[r²SCAN] Ba5 Hf4 K1 O18 Ru1 Tc1 [P2/m, no. 10]: formation energy = -3.08 eV/atom
[r²SCAN] titanium nickel germanide (TiNiGe) [Pnma, no. 62]: formation energy = -0.70 eV/atom
[r²SCAN] ScRh3O6 [P21/c], no spin: formation energy = -1.62 eV/atom
[r2SCAN+rVV10] C1 N2 O1 S2 [C2/c, no. 15]: formation energy = 0.01 eV/atom
[r²SCAN] intermetallic WRh [Pmma, no. 51]: formation energy = -0.14 eV/atom
[r²SCAN] GeMo2N4 [I-4m2]: formation energy = -0.34 eV/atom
[r2SCAN+rVV10] LaSnTaO6 [P-1], no spin: formation energy = -3.01 eV/atom
[r²SCAN] nickel niobium silicide (Ni2NbSi) [Pmn21, no. 31]: formation energy = -0.56 eV/atom
[r2SCAN+rVV10] intermetallic MgNi2Bi [P-3, no. 147]: formation energy = -0.06 eV/atom
[r2SCAN+U] barium lead gallium oxide (BaPbGa2O5) [P2, no. 3], non-spin-polarized: formation energy = -2.17 eV/atom
[r2SCAN+U+rVV10] O4 S1 Ti1 [Fmm2, no. 42]: formation energy = -2.22 eV/atom
[r²SCAN] ZnRu2O5 [Cc]: formation energy = -1.22 eV/atom
[r²SCAN] intermetallic Na2HgSn [Cmcm, no. 63]: formation energy = -0.26 eV/atom
[r²SCAN] intermetallic SrNb [P-3m1, no. 164]: formation energy = 0.03 eV/atom
[r²SCAN] barium scandium phosphide (Ba3Sc2P4) [R-3m, no. 166]: formation energy = -1.14 eV/atom
[r2SCAN+rVV10] Cu3AsP [P-3m1]: formation energy = -0.06 eV/atom